m-zirconium(IV) oxide, Ga_Zr defect, charge +2, spin 3/2, about C1 symmetry, nucleus: O with 1 Ga at 2.17 Å and 2 Zr at 2.29 to 2.36 Å, with the most spin
functional: HSE06
remark: a lower, rearranged state exists
net p-electron spin within the atom's projector augmented-wave sphere: 0.740 electrons